Computed values

the gas-phase dissociative electron attachment e⁻ + 4-CF3C6H4NH2 → C6H6N (SMILES Nc1cc[c]cc1) + CF3⁻, parent molecule: 4-(trifluoromethyl)aniline / r²SCAN-D4//ωB97X-D3(BJ) (remark: not checked against measurements) / reaction threshold energy from thermochemistry at 0 K 3.00 eV
TaF* dissociation to Ta* and F* on the Si-terminated TaSi2(10-12) surface / RPBE//rev-vdW-DF2 (remark: the top lies below the separated reactants or products) / E_TS − E_IS, with the adsorbed reactant as initial state 1.32 eV
indium-doped Si3Ge (P-4m2) containing 2.5×10²⁰ cm⁻³ of substitutional In_Ge (2.08% of that sublattice), ordered-alloy model without spin-orbit coupling, periodic arrangement of neutral dopant atoms, undoped bulk r2SCAN cell dimensions / TASK on r²SCAN geometries (remark: not checked against measurements) / hole Fermi energy E_v − E_F of the undoped host at equal hole density in the rigid-band approximation 0.164 eV / electronic density of states at E_F from the undoped band structure, held rigid with the same number of valence band holes 2.6e+21 per eV per cm³
a-InGaZnO (In:Ga:Zn = 2:1:1), O atom (of a hydroxyl; neighbours Ga at 1.87 Å (which has 4 O), In at 2.15 Å (4 O); H at 1.007 Å; 1.01 Å from the defect) at an O vacancy holding two H (charge +2; as one H on metal and a hydroxyl; the missing O was bonded to 1 In, 1 Ga and 2 Zn; nearest metals In at 1.8 Å, Zn at 2.0 Å, Zn at 2.2 Å, Ga at 2.4 Å and Zn at 3.6 Å) / DFT-r2SCAN (remark: not checked against measurements; a learned potential made the glass; without the cell's charged background, about 0.2 eV higher per unit of positive charge; with the core hole its sign may differ) / O 1s binding energy shift in the initial-state approximation, relative to the O mean in the pristine film 1.31 eV / initial-state O 1s core-level binding energy shift relative to the same atom in the defect-free structure 1.22 eV
beta-Ga2O3 (space group C2/m), Cr on Ga's site, charge +1, spin 1, on the Ga site with 6 O at a mean 2.00 Å, about Cs symmetry, nucleus: Ga with 6 O at 1.93 to 2.12 Å, 3.14 Å from the atom with the most spin, mean of 2 alike / DFT-HSE06 / ⁶⁹Ga quadrupolar coupling constant C_Q 10.4 MHz / quadrupolar asymmetry parameter η_Q 0.66 / spin density integrated over the atom's Voronoi cell 0.002 electrons / s-orbital spin population in the atom's PAW sphere 0.002 electrons / net p-electron spin within the atom's projector augmented-wave sphere 0.001 electrons
the gas-phase reaction MoCl6 + NH3 → MoCl5(NH2) + HCl / ωB97M(2)//PBE0-D3(BJ) (remark: not checked against measurements; the barrier from the reactants' complex may be much higher) / enthalpy of activation at 298 K (one step, relative to separated reactants) 56.7 kJ mol⁻¹
RuOF3* dissociation to RuF3* + O* at the (0001) surface of ruthenium / rev-vdW-DF2 / breaking Ru-O bond distance at the TS 2.30 angstrom / magnitude of the imaginary frequency at the transition state in the rigid-slab approximation 255 1/cm / net Bader charge of the adsorbate at the transition state -1.48 e / ΔE_ZPE‡ for the forward reaction -0.03 eV
beta-silicon nitride (space group P6_3/m), substitutional P impurity at the Si site, net spin moment: 0 μB for charge +1, 1 μB for charge 0 / r²SCAN + one-dimensional multiphonon theory with HSE06 coupling (remark: one charge is never the lowest (negative U); such values missed their lab check badly, and real capture can be far faster) / hole trapping cross-section at 300 K, direct multiphonon mechanism, trap charge 0 before capture 3.3e-21 cm²
Li5Sn2 (space group R-3m), DFT-r2SCAN optimised crystal structure / r²SCAN + SOC + Boltzmann transport with a constant mean free path (remark: the same calculation in r2SCAN missed its lab check) / apparent carrier concentration from the magnitude of the mean Hall coefficient at 295 K 2.17 ×10²² cm⁻³ / carrier Hall mobility normalised to a mean free path of 1 nm at 295 K 1.14 cm²/Vs
layered hexagonal GaN co-doped with 6.25 cat% Zn and 2.08 cat% Mo, held flat, fully relaxed, single Ga44Zn3MoN48 SQS / DFT-r2SCAN (remark: not checked against measurements) / total energy relative to the wurtzite structure 434.4 meV per formula unit
a-In-Zn-O (cation ratio In:Zn = 1:5), O atom (neighbours Zn at 1.93 Å (which has 4 O), In at 2.09 Å (5 O), In at 2.13 Å (4 O), Zn at 2.35 Å (5 O); 3.63 Å from the defect) at an O vacancy holding one H (charge 0; as H on metal; the missing O was bonded to 2 In and 1 Zn; nearest metals In at 2.3 Å, Zn at 2.5 Å, Zn at 2.6 Å, In at 2.7 Å and In at 2.8 Å) / LAK on r²SCAN geometries (remark: not checked against measurements; a learned potential made the glass; the structure isn't a minimum in HSE06; this form is never the stable one in HSE06) / Fermi contact coupling A_iso of ¹⁷O -42.9 MHz / ¹⁷O HFC tensor principal value of least magnitude -33.6 MHz / principal ¹⁷O hyperfine coupling constant of intermediate magnitude -33.8 MHz / ¹⁷O hyperfine principal value (largest in magnitude) -61.3 MHz
dissociation of PCl2Br into PCl2 and Br in the gas phase / ωB97M-V//ωB97X-D3(BJ) (remark: not checked against measurements) / bond dissociation energy (BDE) at 0 K 2.58 eV
polar orthorhombic (Pca21) ZrO2 with Ce on 12.5% of the cation sites, with the dopants filling adjacent cation planes in turn, normal to the polar phase's c axis, stress-free, Zr28Ce4O64 cell, uniform polarization reversal with the polar and spacer layers swapping roles / DFT (LDA) (remark: not checked against measurements) / ΔE_sw (switching barrier) 9.1 meV per formula unit / energy of the switched state relative to the initial state, with the dopant sites unchanged -0.1 meV per formula unit / half the switched polarization along c 48.2 μC/cm²
polar Pca2₁ phase of HfO2 with 12.5 cat.% Sc and 12.5 cat.% Ta, zero stress, single Hf24Sc4Ta4O64 SQS, lowest-energy unconstrained switching path found, 32 f.u. reversed / DFT-r2SCAN (remark: not checked against measurements) / ΔE_sw (switching barrier) 58.0 meV per formula unit
Hf(MeCp)2Me(OMe) adsorbed on bare RuO2(110), coverage 0.85 per nm², reacted: its Hf on 1 O, rearranged, and in the adsorbate 4 Hf-C bonds opened and 1 C-C bond formed / rev-vdW-DF2 (remark: the same calculation in r2SCAN+rVV10 missed its lab check; other products may be lower) / reactive adsorption energy from the gas (negative if exothermic) -3.06 eV
surface reaction Mo(NH)Cl4(ads) → Mo(HCl)NCl3(ads) on Mo/N-terminated β-Mo2N(001) / r²SCAN+rVV10//rev-vdW-DF2 (remark: this method puts whole depositions too far uphill) / energy change of the surface reaction, each species adsorbed on its own 1.67 eV
gaseous IrFCl⁺, quintet, cation of: chlorofluoroiridium / r²SCAN-D4//ωB97X-D3(BJ) (remark: the singlet is spin-contaminated, so the true gap may differ much) / quintet-to-singlet electronic energy change 0.44 eV
amorphous HfO2 surface bearing 6.7 OH groups per nm², tetrakis(ethylmethylamido)hafnium adsorbed on a full inhibitor layer of aniline (bound by aniline + OH* → C6H6N* + H2O; 4.2 per nm²), A = 1.19 nm², P = 10 Pa / transition-state theory on rev-vdW-DF2//r²SCAN+rVV10 (remark: not checked against measurements; crowded by its periodic images; one patch of a glass that a learned potential made; with estimated vibrations) / log₁₀ of the equilibrium fractional surface coverage of the undissociated molecule at 250 °C, reactions excluded -10.4
AlIr (space group Pm-3m), S bound to the Ir vacancy, S with 8 Al and 1 Ir neighbors / RPBE on rescaled r²SCAN geometries (remark: not checked against measurements; the real crystal is probably full of vacancies, unlike this ideal one; the small cell strains the interstitial, raising its energy) / binding energy E_b between the vacancy and the S interstitial (zero-point vibrations omitted, positive if binding is favourable) 3.33 eV / vacancy trap binding energy for the sulfur interstitial (attraction positive, r2SCAN ZPVE included) 3.37 eV
WCl5 on TiN(111) capped by 1 ML O in the N lattice sites of the next layer, coverage 1.08 per nm², reacted: split into WCl4 (unbound) and Cl (on Ti), 1 W-Cl bond opened / r²SCAN+rVV10 (remark: not checked against measurements; an idealized termination; other products may be lower) / reactive adsorption energy from the gas (negative if exothermic) -1.14 eV
the fourth transition state in the aqueous cleavage of the Si-N bond of Si(NH2)(OH)2-N(SiH3)2 (a cluster model of silicon nitride) by HF2⁻, 3 further explicit waters, etchant at 1 mol/L, associative path; at this point: Si-N breaks / B3LYP-D4/C-PCM / Si–N distance to the leaving group 2.576 angstrom / absolute value of the imaginary frequency 85 1/cm
a-In-Zn-O (cation ratio In:Zn = 1:2), O atom (bonded to 4 Zn; to 3 Zn without the defect; 3.60 Å from the defect) at interstitial H (charge +1; as a hydroxyl; nearest metals Zn at 2.5 Å, Zn at 2.5 Å, In at 2.7 Å, In at 2.9 Å and Zn at 3.1 Å) / LAK on r²SCAN geometries (remark: such values missed their lab check; a learned potential made the glass; includes a lasting rearrangement of the glass) / ¹⁷O quadrupole coupling C_Q (eQV_zz/h) -2.38 MHz
a-InGaZnO (In:Ga:Zn = 3:1:1), O atom (neighbours Ga at 1.97 Å (which has 5 O), Zn at 1.98 Å (4 O), Zn at 2.10 Å (5 O), In at 2.15 Å (4 O); 3.22 Å from the defect) at an O vacancy holding one H (charge 0; as H on metal; the missing O was bonded to 3 In; nearest metals In at 1.9 Å, In at 2.1 Å, In at 2.5 Å, Zn at 2.6 Å and In at 3.6 Å) / DFT-r2SCAN (remark: not checked against measurements; a learned potential made the glass; this form is never the stable one in HSE06) / Fermi contact coupling A_iso of ¹⁷O -33.3 MHz / ¹⁷O HFC tensor principal value of least magnitude -17.1 MHz / principal ¹⁷O hyperfine coupling constant of intermediate magnitude -17.2 MHz / ¹⁷O hyperfine principal value (largest in magnitude) -65.6 MHz
fluorinated rutile SnO2(110), with 9.3 F per nm², reaction Sn* + F* + SiH4(g) → SnH* + SiH3F(g) at a top Sn atom (originally bonded to 5 O and 1 F), 1.29 nm² cell / HSE06-D3(BJ)//r²SCAN+rVV10 (remark: not checked against measurements; a state may be metastable; sensitive to the slab's thickness) / ΔE_uptake of the ligand -0.76 eV